Compound & Symmetry & System & Theory & Remark & Result & experimental value \\
\hline
TiNb$_{2}$Mo$_{3}$ & No. 65 & +0.75% equibiaxial strain in (010) & PET-MAD-S 1.6 (machine-learned potential) & - & volume 16.7 Å³ per atom & - \\
LaZnAl & P63mc & - & r2SCAN-L & - & calculated band gap 0.00 eV & - \\
Li4OBr2 & I4/mmm & +2% biaxial strain in the (110) plane & hybrid DFT (HSE06) & - & lattice constant a 3.924 Å; lattice constant c 14.07 Å; density 3.121 g/cm³; mean distance to the nearest neighbour 2.150 Å; shortest distance from Li to its first shell of neighbours 1.880 Å; longest distance from Li to its first shell of neighbours 1.962 Å & - \\
ZnSiO3 & R32 & -1.5% biaxial strain in the (0001) plane & DFT (r2SCAN) & - & mean electron mass 0.34 electron masses & - \\
BeCd5Te6 & P3m1 & - & SevenNet-l3i5 (machine-learned potential) & - & energy of formation -0.41 eV per atom & - \\
TiVCrN$_{3}$ & No. 156 & - & DFT-PBEsol & - & lattice constant a 2.941 Å; lattice constant c 7.026 Å; density 6.082 g/cm³; mean distance to the nearest neighbour 2.047 Å & - \\
Mg$_{2}$ScPd$_{3}$ & No. 123 & - & PET-OMat-S (machine-learned potential) & - & energy of formation -0.79 eV per atom & - \\
EuCa$_{2}$Sn$_{4}$ & No. 71 & - & PBEsol+SOC & - & net moment 1.00 μB per atom & - \\
RuNiSi & No. 129 & - & PET-OMat-S (machine-learned potential) & - & volume 12.4 Å³ per atom & - \\
Pb$_{2}$Sn$_{2}$AsSb$_{3}$ & No. 5 & constrained to the Cd$_{2}$Sn$_{2}$AsSb$_{3}$ lattice & DFT (r2SCAN) & - & mean distance to the nearest neighbour 2.803 Å; mean distance from the Pb site to its 4 nearest neighbours 3.144 Å & - \\
K2InYI6 & R3 & - & revM06 & - & calculated smallest direct gap 5.113 eV & - \\
BaAs$_{3}$ & No. 12 & - & r2SCAN-L & - & calculated band gap 0.00 eV & - \\
Zr$_{3}$TiAs$_{4}$ & No. 156 & - & rSCAN & - & energy of formation -1.27 eV per atom & - \\
B19 MoPt & - & +1% uniaxial deformation along [100], cell otherwise fixed & DFT (r2SCAN) & - & mean distance to the nearest neighbour 2.729 Å; shortest distance from Pt to its first shell of neighbours 2.729 Å; longest distance from Pt to its first shell of neighbours 2.830 Å & - \\
Mg$_{2}$Ga & No. 190 & - & r2SCAN+rVV10 & doubtful: it includes the strain energy of another functional's geometry & energy of formation -0.15 eV per atom & formation enthalpy = -27.2 kJ/mol, or -0.0941 eV/atom (derived from measured fusion and liquid mixing enthalpies, fusion and mixing calorimetry) \\
BaAg$_{2}$C$_{2}$O$_{6}$ & No. 147 & constrained to the PbAg$_{2}$C$_{2}$O$_{6}$ lattice & r2SCAN+rVV10 & - & mean distance to the nearest neighbour 1.581 Å; mean distance from the Ba site to its 6 nearest neighbours 2.596 Å & - \\